yttrium monosilicide in Cmcm, orthorhombic, 0.2 at.% excess Y; RPBE + transition-state theory with r2SCAN vibrations (remark: the same calculation in r2SCAN missed its lab check on diffusion in compounds; a lower path may exist); -d ln D/d(1/kBT) at 300 °C, D being the net-transport (not tracer) diffusivity of Y along b: 3.79 eV; lg D of Y parallel to b at 100 °C, mass-transport diffusivity rather than tracer diffusivity, D in cm² s⁻¹: -53.3; lg D of Y parallel to b at 300 °C, mass-transport diffusivity rather than tracer diffusivity, D in cm² s⁻¹: -35.3; lg D of Y parallel to b at 400 °C, mass-transport diffusivity rather than tracer diffusivity, D in cm² s⁻¹: -30.4
Al3Y in P63/mmc, hexagonal, 0.2 at.% excess Y; PBEsol + transition-state theory with r2SCAN vibrations (remark: the same calculation in r2SCAN missed its lab check on diffusion in compounds; a lower path may exist); Arrhenius activation energy of the c-axis mass-transport diffusion coefficient of Y (not the tracer coefficient) at 300 °C: 1.42 eV; log10 D_Y (cm²/s) at 100 °C, ∥ c, net transport, not tracer: -23.8; log10 D_Y (cm²/s) at 300 °C, ∥ c, net transport, not tracer: -17.1; log10 D_Y (cm²/s) at 400 °C, ∥ c, net transport, not tracer: -15.3